Calculated properties

At the GFN1-xTB (tight binding) level, cubic ordered In₀.₂₅Ga₀.₇₅As (space group Pm3̄m, no. 221) shows a G_Hill of 27.26 GPa, a polycrystalline Young's modulus (Hill) of 73.64 GPa and a Poisson's ratio (Voigt–Reuss–Hill average) of 0.351.
According to MACE-MPA-0 (machine-learned potential), Rh2Ga2Ge (space group P-3m1) has a G_Hill of 47.61 GPa, a polycrystalline Young's modulus (Hill) of 128.5 GPa, an elastic constant C11 of 198.3 GPa, an elastic constant C12 of 109.0 GPa, an elastic constant C13 of 110.9 GPa and an elastic constant C33 of 220.0 GPa.
At the SevenNet-0 (machine-learned potential) level, SrCa5Sn10 (space group Amm2) shows a G_Hill of 5.44 GPa, a polycrystalline Young's modulus (Hill) of 15.41 GPa, a maximum zone-centre vibrational frequency of the computational cell of 135.1 1/cm, an enthalpy of mixing ΔH_mix from the Cmcm end members Sr₃Sn₅ and Ca₃Sn₅ of 6.367 meV atom⁻¹, a Poisson's ratio (Voigt–Reuss–Hill average) of 0.417 and a longitudinal sound velocity vl (polycrystalline) of 2.707 km/s.
At the PET-OMAD-S (machine-learned potential) level, Sr2RhPtN (space group P4/mmm) shows a G_Hill of 37.49 GPa, a polycrystalline Young's modulus (Hill) of 97.13 GPa, an elastic constant C11 of 123.5 GPa, an elastic constant C12 of 28.74 GPa, an elastic constant C13 of 35.33 GPa and an elastic constant C33 of 337.5 GPa.
At the MACE-MPA-0 (machine-learned potential) level, Co4Ru2NiPdCu6 (space group Amm2) shows a G_Hill of 73.61 GPa, a polycrystalline Young's modulus (Hill) of 191.1 GPa, a maximum zone-centre vibrational frequency of the computational cell of 225.9 1/cm, an enthalpy of mixing ΔH_mix from the I4mm end members Co₂RuNiCu₃ and Co₂RuPdCu₃ of 1.144 meV atom⁻¹, a Poisson's ratio (Voigt–Reuss–Hill average) of 0.298 and a longitudinal sound velocity vl (polycrystalline) of 5.176 km/s.
At the r²SCAN level, monoclinic ordered Mg₀.₅Zn₀.₅S (space group Cm, no. 8) shows a G_Hill of 26.85 GPa, a polycrystalline Young's modulus (Hill) of 71.27 GPa, a Poisson's ratio (Voigt–Reuss–Hill average) of 0.327, a longitudinal sound velocity vl (polycrystalline) of 5.869 km/s, a transverse elastic wave velocity in the polycrystal of 2.973 km/s and a Debye temperature derived from elastic moduli of 359.5 K.
At the MACE-MPA-0 (machine-learned potential) level, La2Ir2Ni (space group Immm) shows a G_Hill of 18.23 GPa, a polycrystalline Young's modulus (Hill) of 51.72 GPa, a Poisson's ratio (Voigt–Reuss–Hill average) of 0.418, a longitudinal sound velocity vl (polycrystalline) of 3.400 km/s, a transverse elastic wave velocity in the polycrystal of 1.273 km/s and a Debye temperature derived from elastic moduli of 155.2 K.
According to GGA-PBEsol, K2NaInI4 (space group P2/m) has a G_Hill of 6.56 GPa, a polycrystalline Young's modulus (Hill) of 17.11 GPa and a Poisson's ratio (Voigt–Reuss–Hill average) of 0.305.
At the PET-OMat-S (machine-learned potential) level, AgHg2GaSe3S (space group Cm) shows a G_Hill of 16.00 GPa, a polycrystalline Young's modulus (Hill) of 43.04 GPa, a maximum zone-centre vibrational frequency of the computational cell of 292.2 1/cm, an enthalpy of mixing ΔH_mix from the I4̄2m end members AgHg₂GaSe₄ and AgHg₂GaS₄ of 2.169 meV atom⁻¹, a Poisson's ratio (Voigt–Reuss–Hill average) of 0.345 and a longitudinal sound velocity vl (polycrystalline) of 3.238 km/s.
According to HSE06, H₄NCl phase III has a G_Hill of 12.69 GPa, a polycrystalline Young's modulus (Hill) of 32.37 GPa, an elastic constant C11 of 45.61 GPa, an elastic constant C12 of 13.17 GPa, an elastic constant C44 of 10.77 GPa and a Poisson's ratio (Voigt–Reuss–Hill average) of 0.275.
According to GGA-PBEsol, cubic CrRbCs₂F₆ (space group Fm3̄m, no. 225) has a G_Hill of 15.14 GPa, a polycrystalline Young's modulus (Hill) of 40.01 GPa, an elastic constant C11 of 78.43 GPa, an elastic constant C12 of 16.83 GPa, an elastic constant C44 of 9.00 GPa and a maximum zone-centre vibrational frequency of the computational cell of 526.5 1/cm.
At the MACE-MPA-0 (machine-learned potential) level, delafossite InCuO₂ shows a G_Hill of 32.07 GPa, a polycrystalline Young's modulus (Hill) of 87.60 GPa, an elastic constant C11 of 145.7 GPa, an elastic constant C12 of 64.56 GPa, an elastic constant C13 of 83.16 GPa and an elastic constant C33 of 279.5 GPa.
According to MACE-MPA-0 (machine-learned potential), orthorhombic Mn₃Hf₂Ge₄ (space group Fmmm, no. 69) has a G_Hill of 69.89 GPa, a polycrystalline Young's modulus (Hill) of 177.2 GPa, a Poisson's ratio (Voigt–Reuss–Hill average) of 0.267, a longitudinal sound velocity vl (polycrystalline) of 4.763 km/s, a transverse elastic wave velocity in the polycrystal of 2.684 km/s and a Debye temperature derived from elastic moduli of 356.9 K.
At the MACE-MPA-0 (machine-learned potential) level, Si3GeC6 (space group Cm) shows a G_Hill of 116.5 GPa, a polycrystalline Young's modulus (Hill) of 287.3 GPa, a maximum zone-centre vibrational frequency of the computational cell of 823.8 1/cm, an enthalpy of mixing ΔH_mix from the Cm end members Si₂C₃ and Ge₂C₃ of -34.16 meV atom⁻¹, a Poisson's ratio (Voigt–Reuss–Hill average) of 0.233 and a HV (empirical estimate) of 17.59 GPa.
At the PET-MAD-S 1.6 (machine-learned potential) level, rhombohedral Au₂PtIrBa₆ (space group R3, no. 146) shows a G_Hill of 10.07 GPa, a polycrystalline Young's modulus (Hill) of 26.96 GPa, an elastic constant C11 of 38.12 GPa, an elastic constant C12 of 21.58 GPa, an elastic constant C13 of 23.37 GPa and an elastic constant C33 of 38.80 GPa.
At the PET-MAD-S 1.6 (machine-learned potential) level, Nb4AlGeC2 (space group P-6m2) shows a G_Hill of 105.9 GPa, a polycrystalline Young's modulus (Hill) of 266.1 GPa, an elastic constant C11 of 295.7 GPa, an elastic constant C12 of 89.85 GPa, an elastic constant C13 of 151.7 GPa and an elastic constant C33 of 268.1 GPa.